Computed values

SOGGA11 gives ordered Ba<sub>0.5</sub>Sr<sub>0.5</sub>Si<sub>4</sub>O<sub>9</sub> [P312, #149] a CBM effective mass of 0.71 m0.
TASK predicts that the rubidium gold iodide Rb<sub>3</sub>AuI<sub>4</sub> [Cmmm, #65] has a CBM effective mass of 1.13 m0.
r²SCAN-L gives MgRbH<sub>2</sub>F [P4/mmm, #123] a CBM effective mass of 0.43 m0.
MS-PBEl predicts that GaKPo<sub>2</sub> [I4/mcm, #140] has a CBM effective mass of 0.25 m0.
PBEsol+D3 predicts that Li<sub>2</sub>Be<sub>2</sub>PBi [P4mm, #99] (remark: doubtful) has a CBM effective mass of 0.73 m0.
r²SCAN predicts that CuNa<sub>2</sub>PS<sub>4</sub> [I-4, #82] has a CBM effective mass of 1.71 m0.
HISS predicts that ordered Mg<sub>0.5</sub>Hg<sub>0.25</sub>Zn<sub>0.25</sub>S [P3m1, #156] has a CBM effective mass of 0.23 m0.
GGA-PBEsol gives Ba2SrB2O6 [R-3m] a CBM effective mass of 0.52 m0.
r²SCAN predicts that K$_2$TiTeO$_6$ [Fm-3m] has a CBM effective mass of 0.44 m0.
HSE06 gives Ti<sub>2</sub>Si<sub>3</sub>C<sub>5</sub> [Imm2, #44] a CBM effective mass of 0.47 m0.
GGA-PBEsol gives GaLiSSe [I2<sub>1</sub>2<sub>1</sub>2<sub>1</sub>, #24] a CBM effective mass of 0.28 m0.
r²SCAN gives the beryllium mercury selenide BeHg<sub>2</sub>Se<sub>3</sub> [Cmc2<sub>1</sub>, #36] a CBM effective mass of 0.08 m0.
GGA-PBEsol predicts that ZnGaAlSe3Te [P1] has a CBM effective mass of 0.16 m0.
GGA-PBEsol predicts that the rubidium magnesium antimonide RbMg<sub>4</sub>Sb<sub>3</sub> [P4/mmm, #123] has a CBM effective mass of 0.36 m0.
HSE12s+SOC gives MgHg3ZnS5 [R3m] a CBM effective mass of 0.14 m0.
GGA-PBEsol predicts that MnCaTe<sub>2</sub>O<sub>8</sub> [C2/m, #12] has a CBM effective mass of 1.05 m0.